HSE06+D3(BJ) predicts that La2PbCl2 (P-3m1) has a calculated widest band gap in the vicinity of the Fermi level of 0.717 eV and a calculated HOMO-LUMO energy gap ΔE_HL of 0.717 eV. HSE06 predicts that the point defect Se_C in AgNCO (P2_1/m, #11) (1 in 8) has a calculated widest band gap in the vicinity of the Fermi level of 2.127 eV and a calculated HOMO-LUMO energy gap ΔE_HL of 2.117 eV. PBEsol gives RbK2LaBr6 (R3, #146) a calculated widest band gap in the vicinity of the Fermi level of 4.178 eV and a calculated HOMO-LUMO energy gap ΔE_HL of 4.178 eV. GW (G0W0 from PBE) gives the point defect As_P in Rb2K2HgP2 (R-3m, #166) (1 in 8) a calculated widest band gap in the vicinity of the Fermi level of 1.482 eV and a calculated HOMO-LUMO energy gap ΔE_HL of 1.482 eV.